{"compound": "V_Ga near the interface of Al2O3 on Ga-terminated GaAs(001)", "system": "9.0 Å into the GaAs from interface 2, the lower cation-terminated (001) face of GaAs against Al2O3, at a site bonded to 4 As", "method": "HSE06", "remark": "one site in one model; the defect moves or rebonds away from this site; not converged with the cell's size; this method missed its lab check", "effective correlation energy U_eff at charge state 0 [eV]": -0.80, "effective correlation energy U_eff at charge state -1 [eV]": 0.28}
{"compound": "diamond cubic Si", "system": "pair made of an interstitial Co atom and a Zn substitutional, charge -1, spin 1, about C3v symmetry, nucleus: Si with 4 Si at 2.36 to 2.39 Å and 1 Co at 2.78 Å, 2.78 Å from the atom with the most spin, mean of 3 alike", "method": "HSE06", "remark": "the isotropic part lacks core polarization", "²⁹Si HFC A_xx (principal value of smallest magnitude) [MHz]": -10.8, "middle principal silicon-29 HFC value by magnitude [MHz]": -11.7, "²⁹Si HF tensor principal value A_ii (largest in magnitude) [MHz]": -13.1}
{"compound": "oxygen vacancy near the Al2SiO5/GaN(0001) interface", "system": "at 1.1 Å from interface 2 into amorphous Al2SiO5 (GaN (000-1), N face, against Al2SiO5), site bonded to 2 Al plus 1 Si", "method": "HSE06", "remark": "one site in one model; a lower structure may be missing; this method missed its lab check", "effective correlation energy U_eff at charge state +1 [eV]": -1.25}
{"compound": "(110)-oriented MgF2 surface", "system": "reaction Mg* + F* + Hacnac(g) → Mg(acnac)* + HF(g) (acnac = 4-iminopent-2-en-2-olate) at a top Mg atom (originally bonded to 5 F), 1.58 nm² supercell", "method": "rev-vdW-DF2//r2SCAN+rVV10", "remark": "not checked against measurements", "energy of reaction for ligand uptake [eV]": -0.02}
{"compound": "gaseous Fe(OAc)3⁻", "system": "quintet, anion of: tris(acetato)iron", "method": "ωB97X-D3(BJ)", "Hirshfeld charge on Fe [e]": 0.41, "least positive Hirshfeld charge on one acetato ligand [e]": -0.48, "most positive Hirshfeld charge on one acetato ligand [e]": -0.47, "Hirshfeld spin population on the Fe atom": 3.69, "Hirshfeld spin population on each acetato ligand": 0.10}
{"compound": "Se-doped InN (P63mc, 1.39% of N sites substituted, 4.5×10²⁰ cm⁻³)", "system": "without spin-orbit coupling, periodic arrangement of neutral dopant atoms, undoped bulk r2SCAN cell dimensions", "method": "LAK on r2SCAN geometries", "remark": "not checked against measurements", "ε_F − ε_c [eV]": 1.171}
{"compound": "non-crystalline In–Ga–Zn oxide with [In]:[Ga]:[Zn] = 1:4:1", "system": "O atom (bonded to 1 In, 1 Ga and 1 Zn; 3.07 Å from the defect) at an O vacancy holding one H (charge +1; as H on metal; the missing O was bonded to 1 In, 1 Ga and 1 Zn; nearest metals Ga at 1.9 Å, In at 2.1 Å, Zn at 2.2 Å, Ga at 3.5 Å and Zn at 3.6 Å)", "method": "r2SCAN", "remark": "such values missed their lab check; a learned potential made the glass", "C_Q (e²qQ/h) of ¹⁷O [MHz]": 5.92, "electric field gradient asymmetry parameter": 0.68}
{"compound": "a regular Si-Si bond near the interface of SiO2 on relaxed Si0.25Ge0.75(001)", "system": "0.4 Å into the Si0.25Ge0.75 from interface 1, at a site bonded to 1 Ge + 1 O + 2 Si, Fermi level at the VBM of Si0.25Ge0.75", "method": "HSE06", "remark": "one site in one model; not checked against measurements", "formation energy relative to the as-built neutral site at charge 0 [eV]": 0.00}
{"compound": "amorphous Si2N2O with 1.7 NH2, 3.4 OH and 3.4 NH per nm²", "system": "surface N atom (bonded to H and 3 Si; donating an H bond to O; 2.1 Å below the adsorbate-free surface's top heavy atom) beside intact adsorbed AlCl3, coverage 0.85 per nm²", "method": "r2SCAN+rVV10", "remark": "one small patch, and a learned potential made the glass; the surface is metastable, as it has a lower form; a bond of the surface opens", "r(N-H) [Å]": 1.05, "distance from N to its nearest bonded Si neighbour [Å]": 1.82, "largest bond length d(N–Si) [Å]": 1.88, "H···O distance of the donated hydrogen bond [Å]": 1.80}
{"compound": "amorphous ternary oxide containing indium and zinc in a mole ratio of 1 to 1", "system": "36 In atoms, no defects, quench #7", "method": "LAK on r2SCAN geometries", "remark": "such values missed their lab check, which had only other elements; a learned potential made the glass", "average magnitude of the ¹¹⁵In quadrupole coupling constant C_Q over all In atoms [MHz]": 199, "mean absolute ¹¹⁵In quadrupolar coupling constant C_Q over the 21 sites coordinated by 5 O atoms [MHz]": 201, "mean absolute ¹¹⁵In quadrupolar coupling constant C_Q over the 13 sites coordinated by 6 O atoms [MHz]": 195}
{"compound": "fluorinated monoclinic HfO2(-111), with 18.3 F per nm²", "system": "C atom (bonded to 3 H, and to Hf of the surface) of intact adsorbed AlMe3, coverage 0.76 per nm²", "method": "r2SCAN ΔSCF on r2SCAN+rVV10 geometries", "remark": "not checked against measurements; the surface is metastable, as it has a lower form; partly dissociated, with a bond stretched by over 18%; at best metastable, as a reacted form is lower; a bond of the surface opens", "ΔBE(C 1s) vs. C bonded to 3 H and Al in AlMe3(g) [eV]": 0.69, "initial-state contribution to the C 1s core-level shift relative to C bonded to 3 H and Al in gas-phase AlMe3 [eV]": 2.30, "ΔE_FS for C 1s relative to C bonded to 3 H and Al in gaseous AlMe3 [eV]": -1.61}
{"compound": "4H-SiC", "system": "pair made of an interstitial F atom and a missing Si atom, energetically preferred configuration in each charge state", "method": "DD-r2SCAN", "remark": "the spin is unsure; not checked against measurements", "P_min (q = 0), lowest principal value of the elastic dipole tensor P_ij (P > 0 for expansion) [eV]": 9.3, "intermediate eigenvalue of the elastic dipole tensor in charge state 0 (positive for lattice expansion) [eV]": 9.3, "highest principal component of the elastic dipole tensor, P_max (charge state 0, positive for expansion of the host) [eV]": 13.4}
{"compound": "cubic SrTiO3", "space_group": "Pm-3m", "system": "Ir on Ti's site", "method": "HSE06", "Ir–O nearest-neighbour bond length for charge 0 [Å]": 1.96, "distance of the Ir atom from the lattice site, charge 0 [Å]": 0.00, "Ir–O nearest-neighbour bond length for charge -1 [Å]": 2.01, "distance of the Ir atom from the lattice site, charge -1 [Å]": 0.00}
{"compound": "GaN(10-10) with one OH on each top Ga and one H on each top N, after adsorption of 6.1 HCl per nm²", "system": "0.99 nm² supercell", "method": "r2SCAN+rVV10", "remark": "a rebuilt layer, which a real surface needn't reach", "number of back bonds broken in the simulation cell": 6}
{"compound": "β-Ga2O3", "system": "pair made of a substitutional Mg impurity at the Ga site and a substitutional Fe impurity at the Ga site, energetically preferred configuration in each charge state", "method": "DD-r2SCAN", "remark": "not checked against measurements", "(0/−) thermodynamic transition level above the valence band edge [eV]": 1.53, "pressure coefficient of the energy separation from the VBM up to the (0/-1) level [meV/GPa]": 19, "pressure derivative of the (0/-1) level depth below the conduction-band minimum [meV/GPa]": 26}
{"compound": "GaP", "space_group": "F-43m, cubic", "system": "P recoil, 144-atom simulation box at 0 K, individual trajectory at recoil energy 20.6 eV, 4 bonded Ga neighbours, impulse along [-0.08 -1 -0.75] at 33° to the direction towards one of them, P atom 3.8 Å forward along the recoil axis and 0.6 Å off it", "method": "r2SCAN molecular dynamics", "distance of the primary knock-on atom (PKA) from its initial position at 39.56 fs [Å]": 2.96, "distance of the primary knock-on atom (PKA) from its initial position at 58.49 fs [Å]": 3.71, "distance of the primary knock-on atom (PKA) from its initial position at 86.59 fs [Å]": 4.51, "distance of the primary knock-on atom (PKA) from its initial position at 133.3 fs [Å]": 5.38, "distance of the primary knock-on atom (PKA) from its initial position at 193.9 fs [Å]": 5.32, "distance of the primary knock-on atom (PKA) from its initial position at 289.72 fs [Å]": 5.71}
{"compound": "CH3OH(ads) → CH3(ads) + OH(ads) on Ir(211) at an acac precoverage of 1.6 nm⁻²", "system": "1.82 nm² cell, acac: acetylacetonate", "method": "r2SCAN+rVV10//rev-vdW-DF2", "remark": "the same calculation in rev-vdW-DF2 missed its lab check on clean surfaces' barriers; the layer has a lower arrangement that the search missed; the barrier may be too high, as the path starts above the reactants' lowest state; the search may have missed a lower arrangement of the layer", "barrier height from the adsorbed reactant to the transition state [eV]": 1.92, "reverse E_a relative to isolated adsorbed products [eV]": 2.82, "transition-state level on the energy profile, with the gas-phase reactant as zero [eV]": 0.62}
{"compound": "V_O defect in the interface region of Si4O5N2 on Si(001)", "system": "layer: amorphous Si4O5N2, distance from interface 2: 4.8 Å, bonded atoms: 2 Si", "method": "HSE06", "remark": "one site in one model; the carrier is trapped on other atoms nearby; its rebonding leaves an atom further out short of a bond", "minimum Si–Si distance across the vacancy (q = +1) [Å]": 5.08, "Hirshfeld spin moment of the Si atom carrying the most spin, charge state +1 [μB]": 0.50}
{"compound": "(111) surface of TiN with every site of the next N layer taken by NH", "system": "band of the antisymmetric Ti-N stretch of NH bonded to three Ti (mixed with the Ti-N stretch of NH bonded to three Ti; 19 modes per cell), 0.9 nm² surface cell", "method": "PBEsol", "remark": "not checked against measurements; an idealized termination; less sure, as it couples to atoms that were held", "absolute IR intensity A per cell (E-field perpendicular to the surface) [km/mol]": 0.0}
{"compound": "hydroxylated α-Al2O3(0001) slab bearing 15.3 bridging OH per square nanometer of surface", "system": "band of the Mo-F stretch of F bonded to Mo (the lower in wavenumber of 2 such; one mode per cell) at the reacting site after the step O-H* + MoF6 → O-MoF5* + HF, 1.4 nm² surface cell", "method": "rev-vdW-DF2", "remark": "such values missed their lab check in r2SCAN+rVV10; the product may have lower forms; less sure, as it couples to atoms that were held", "harmonic wavenumber [1/cm]": 556}
{"compound": "CH3CH2CH2* on Al-terminated Ni2Al3(10-11)", "method": "RPBE//rev-vdW-DF2", "remark": "the same calculation in rev-vdW-DF2 missed its lab check", "formation energy (reference species: CH4(g), H2(g)) [eV]": 1.81}
{"compound": "reaction Zr(C2H5)F3* → ZrF3* + C2H5* on D023-ZrAl3(110)", "method": "non-spin-polarized r2SCAN+rVV10//rev-vdW-DF2", "remark": "the same calculation in rev-vdW-DF2 missed its lab check; these minima needn't be the lowest", "forward activation energy from the local minimum immediately preceding the transition state [eV]": 1.012, "E_TS − E(local minimum just after the TS) [eV]": 0.361}
{"compound": "Cu", "space_group": "Fm-3m, cubic", "system": "atomic bromine adsorbed on the (111) surface, hcp-bound Br at the A step (2 Cu_edge, 1 Cu_terrace), unreconstructed (557) vicinal with 12.4 Å wide terraces, step coverage 1 Br per 7.6 Å", "method": "RPBE on rescaled PBEsol geometries", "remark": "not checked against measurements", "E − E(most stable terrace site) [eV]": -0.28}
{"compound": "amorphous ternary oxide containing indium and gallium in a mole ratio of 2 to 1", "system": "O atom (bonded to 2 In and 1 Ga; 2.98 Å from the defect) at an O vacancy holding two H (charge 0; as two H on metals; the missing O was bonded to 4 In; nearest metals In at 2.2 Å, In at 2.2 Å, In at 2.3 Å, In at 2.4 Å and Ga at 3.7 Å)", "method": "LAK on r2SCAN geometries", "remark": "such values missed their lab check; a learned potential made the glass; the sign means little, as η is near 1", "C_Q (e²qQ/h) of ¹⁷O [MHz]": 4.01}
{"compound": "wurtzite AlN", "space_group": "P63mc", "system": "Hf on Al's site next to interstitial H, charge 0", "method": "r2SCAN", "remark": "such values missed their lab check, which had only other elements", "mean initial-state Al 2p binding energy shift of 2 atoms at 2.3 Å from the defect centre, relative to the pristine crystal [eV]": -0.02, "mean initial-state Al 2p binding energy shift of 2 atoms at 2.8 Å from the defect centre, relative to the pristine crystal [eV]": 0.13, "initial-state ΔBE(Al 2p) vs. defect-free crystal (single atom at r = 3.3 Å from defect center) [eV]": 0.04, "initial-state ΔBE(Al 2p) vs. defect-free crystal (single atom at r = 3.5 Å from defect center) [eV]": -0.03, "initial-state ΔBE(Al 2p) vs. defect-free crystal (single atom at r = 4.5 Å from defect center) [eV]": -0.22, "initial-state ΔBE(Al 2p) vs. defect-free crystal (single atom at r = 4.7 Å from defect center) [eV]": -0.16}
{"compound": "(10-10)-oriented LaCl3 surface", "system": "reaction La(acnac)* + 2 Cl* → La vacancy + LaCl2(acnac)(g) (acnac = 4-iminopent-2-en-2-olate) at a top La atom (originally bonded to 8 Cl), 1.96 nm² supercell", "method": "RPBE//r2SCAN+rVV10", "remark": "not checked against measurements", "energy to desorb the etch product [eV]": 1.46}
{"compound": "Zr", "space_group": "P6_3/mmc, hexagonal", "system": "F at a vacancy trap site", "method": "RPBE on rescaled r2SCAN geometries", "remark": "not checked against measurements", "common logarithm of the vacancy content per matrix atom that puts half of the F in F–vacancy complexes at 100 °C": -8.9, "common logarithm of the vacancy content per matrix atom that puts half of the F in F–vacancy complexes at 400 °C": -5.3, "common logarithm of the vacancy content per matrix atom that puts half of the F in F–vacancy complexes at 800 °C": -3.6}
{"compound": "the transition state of the gas-phase protolysis HfF4 + HBr → HfBrF3 + HF", "system": "singlet path", "method": "ωB97X-D3(BJ)", "incipient H–F bond distance [Å]": 1.26, "Mayer bond order of the incipient H···F bond": 0.32}
{"compound": "hafnon (HfSiO4)", "system": "pair made of a missing Si atom and a substitutional Ti impurity at the Hf site, charge -3, spin 1/2, about Cs symmetry, nucleus: Hf with 8 O at 2.05 to 2.27 Å, 2.05 Å from the atom with the most spin", "method": "r2SCAN on HSE06 geometries", "site spin magnetisation (Voronoi-cell integration) [electrons]": -0.005}
{"compound": "short-circuited Pt(001)/BaTiO3(001)/Pt(001) capacitor with a tetragonal P4mm film", "system": "thickness 17 cation planes, BaO ends, fcc Pt electrodes strained to the ferroelectric, ideal sharp monodomain model, complete Pb replacement of the top interface's outermost cations, polarized toward the top, plane 1 at the interface P points away from", "method": "r2SCAN+rVV10", "remark": "not checked against measurements", "local density of states at the Fermi energy in cation plane 7 [per eV per cation]": 4.8e-07, "local density of states at the Fermi energy in cation plane 8 [per eV per cation]": 5.4e-06, "local density of states at the Fermi energy in cation plane 9 [per eV per cation]": 3.7e-08, "local density of states at the Fermi energy in cation plane 10 [per eV per cation]": 4.4e-06, "local density of states at the Fermi energy in cation plane 11 [per eV per cation]": 2.1e-07, "local density of states at the Fermi energy in cation plane 12 [per eV per cation]": 6.4e-05}
{"compound": "zinc-blende GaAs", "system": "pair made of a substitutional Zn impurity at the Ga site and antisite Ga on the As sublattice, charge 0, spin 1/2, about Cs symmetry, nucleus: Zn with 3 As at 2.39 to 2.40 Å, part of the defect, 3.13 Å from the atom with the most spin", "method": "PBEsol on HSE06 geometries", "remark": "probably depends on the cell's size; the isotropic part lacks core polarization", "⁶⁷Zn isotropic hyperfine interaction A_iso [MHz]": -1.83, "⁶⁷Zn anisotropic hyperfine constant b (A∥ = a + 2b) [MHz]": -0.36}
{"compound": "hydroxylated hexagonal La2O3(0001), with 10.0 OH per nm²", "system": "C atom (in C6H17HfN2O; bonded to 2 H, N and C; one of 2 alike) of the adsorbed product of the step O-Hf(NEtMe)3* + H2O → O-Hf(NEtMe)2(OH)* + HNEtMe (earlier: Hf(NEtMe)4 binds at O-H and loses NEtMe as HNEtMe), coverage 0.83 per nm²", "method": "r2SCAN ΔSCF on r2SCAN+rVV10 geometries", "remark": "its lab check passed, but had no case like this; one of several forms of this termination; the surface is metastable, as it has a lower form; the product may have lower forms; a little less sure, as it converged slowly", "C 1s core ionization energy (relative to the vacuum level of the surface with no adsorbate, calibrated using one experimental peak) [eV]": 289.40}